{"formula": "Rb2RhCo2S4", "sg": "Fmmm", "case": "(110) surface, 4.9 Å film", "xc": "PBEsol", "electron affinity [eV]": 2.88}
{"formula": "RhPt3", "sg": "R-3m", "case": "(10-10) surface, 7.9 Å film", "xc": "r2SCAN", "E_vac − EF [eV]": 5.45}
{"formula": "Ti6Ge2Si", "sg": "P31m", "xc": "HSE06", "DOS near EF (about ±0.4 eV) [states/eV per atom]": 0.433}
{"formula": "(001) N1 Zr2 surface", "sg": "I41/amd", "case": "7.1 Å thick film", "xc": "MS1", "remark": "doubtful: it includes the strain energy of another functional's geometry", "specific surface energy [J m-2]": 1.71}
{"formula": "LaBiAl2O6", "sg": "R32", "xc": "r2SCAN", "cell parameter a [angstrom]": 5.363, "c-axis lattice parameter [angstrom]": 13.04}
{"formula": "Ta8RuAlC6", "sg": "P-6m2", "case": "Sc substituting for Ta (site 2 of 4), 3.12% Sc", "xc": "HSE06", "DOS near EF (about ±0.4 eV) [states/eV per atom]": 0.269}
{"formula": "Bi2 O9 Si3", "sg": "P63/m", "case": "substitutional Ta on the Bi site, 1 out of 4", "xc": "mBJ", "calculated largest energy gap near the Fermi level [eV]": 3.256, "calculated gap between the highest occupied and lowest unoccupied levels [eV]": 3.256}
{"formula": "Cs1 In9 Rb2", "sg": "I-4m2", "xc": "PET-MAD-S 1.6 (machine-learned potential)", "E_f [eV/atom]": -0.26}
{"formula": "(100) Ag1 Au1 Zr2 surface", "sg": "I4/mmm", "case": "8.5 Å thick film", "xc": "HSE06", "E_vac − EF [eV]": 3.62}
{"formula": "NbNi4P2", "sg": "P42/mnm", "case": "(001) surface, 8.8 Å film", "xc": "MACE-MPA-0 (machine-learned potential)", "specific surface energy [J m-2]": 2.05}
{"formula": "ordered Ba0.5Sr0.5PdGa", "sg": "P-3m1", "case": "neutral missing Ga atom, 24-atom simulation cell", "xc": "r2SCAN", "DOS near EF (about ±0.4 eV) [states/eV per atom]": 0.638}
{"formula": "V3Cr2", "sg": "I4/mmm", "case": "Fe substituting for Cr, 1 in 10", "xc": "r2SCAN+rVV10", "energy of substitution [eV]": -0.60}
{"formula": "Au2 Cu2 Sn1", "sg": "I4mm", "xc": "r2SCAN", "cell parameter a [angstrom]": 3.414, "c-axis lattice parameter [angstrom]": 14.11}
{"formula": "Fe2AgS3", "case": "(001) film, about 11 Å thick, with Te for the outermost S", "xc": "r2SCAN", "remark": "doubtful", "DOS near EF (about ±0.2 eV) [states/eV per atom]": 0.355, "spin polarization near EF [%]": 52.04, "largest local spin magnetic moment μ_spin [μ_B]": 2.937}
{"formula": "Al2 Ga1 Se3", "sg": "C2/m", "xc": "MS0", "remark": "doubtful: it includes the strain energy of another functional's geometry", "E_f [eV/atom]": -0.75}
{"formula": "Al1 Au2 Ga1 Y1", "sg": "P4/nmm", "case": "neutral missing Y atom, 30-atom simulation cell", "xc": "LDA", "DOS near EF (about ±0.4 eV) [states/eV per atom]": 0.454}
{"formula": "S1 Sn1 Te1", "sg": "C2", "xc": "HSE06", "cell parameter a [angstrom]": 6.104, "b-axis lattice constant [angstrom]": 6.724, "c-axis lattice parameter [angstrom]": 10.51}
{"formula": "SrRhIrGe2", "sg": "I-4m2", "case": "neutral Rh vacancy, 25-atom cell, from the pure elements", "xc": "PBEsol", "defect formation energy [eV]": 1.70}
{"formula": "Br4 Cr1 Li1", "sg": "P2/m", "xc": "r2SCAN+rVV10", "E_f [eV/atom]": -1.48}
{"formula": "C3 Si5", "sg": "P3m1", "case": "neutral missing C atom (site 2 of 3), 32-atom simulation cell", "xc": "TASK", "DOS near EF (about ±0.4 eV) [states/eV per atom]": 0.086}
{"formula": "(10-11) Co6 Nb5 Ta2 surface", "sg": "R-3m", "case": "8.4 Å thick film", "xc": "HSE06", "remark": "doubtful: it includes the strain energy of another functional's geometry", "specific surface energy [J m-2]": 3.09}
{"formula": "LaPt", "case": "(110) film, about 13 Å thick, with Sm for the outermost La", "xc": "PBEsol", "E_vac − EF [eV]": 3.32}
{"formula": "TiRuIrAl", "sg": "F-43m", "xc": "TASK", "electron band mass [m₀]": 0.29}
{"formula": "Ag4 Al7", "sg": "P1", "case": "substitutional Li on the Ag site (site 2 of 4), 1 out of 12", "xc": "r2SCAN", "cell parameter a [angstrom]": 3.990, "b-axis lattice constant [angstrom]": 6.453, "c-axis lattice parameter [angstrom]": 7.457, "average distance from the impurity site to the 12 nearest atoms [angstrom]": 2.835, "volume change per atom [%]": -0.430}
{"formula": "(001) Pt1 Sb1 Se1 surface", "sg": "P213", "case": "6.3 Å thick film", "xc": "r2SCAN", "calculated VBM–CBM gap [eV]": 0.00}
{"formula": "Bi1 Ga1 Sb2 Te6", "sg": "Cm", "xc": "HSE06+D3", "cell parameter a [angstrom]": 21.21, "b-axis lattice constant [angstrom]": 4.279, "c-axis lattice parameter [angstrom]": 7.228, "crystal density [g/cm³]": 6.532, "average distance from each atom to its closest neighbor [angstrom]": 2.820, "β (conventional cell) [°]": 93.26}
{"formula": "Cu6 Zn1", "sg": "R-3", "case": "substitutional Cd on the Zn site, 1 out of 4", "xc": "BEEF-vdW", "remark": "doubtful: it includes the strain energy of another functional's geometry", "energy of substitution [eV]": 0.66}
{"formula": "ordered Na0.25Li0.75H3Si2O6", "sg": "P1", "xc": "r2SCAN+D3(BJ)", "remark": "doubtful: it includes the strain energy of another functional's geometry", "E_f [eV/atom]": -2.21}
{"formula": "(001) B12 Pu1 surface", "sg": "Fm-3m", "case": "11.1 Å thick film", "xc": "LDA", "E_vac − EF [eV]": 5.31}
{"formula": "Ni3 Pt4 W2", "case": "(100) surface slab, film thickness ~8 Å, plane indexed on the ordered lattice, Co replacing the outermost Ni atoms", "xc": "HSE03", "remark": "doubtful: the result may owe much to the strain of another method's geometry", "E_vac − EF [eV]": 4.28}
{"formula": "ordered SiS0.5Se1.5", "sg": "Cm", "case": "substitutional Sb on the Si site, 12.5% Sb substitution", "xc": "r2SCAN+D3(BJ)", "cell parameter a [angstrom]": 11.52, "b-axis lattice constant [angstrom]": 5.871, "c-axis lattice parameter [angstrom]": 5.614, "average distance from the impurity site to the 4 nearest atoms [angstrom]": 2.606, "volume change per atom [%]": 2.301}
{"formula": "Ag1 Cu1 Hg1 S2 Se2 Sn1", "sg": "P1", "xc": "HSE06", "calculated VBM–CBM gap [eV]": 0.41}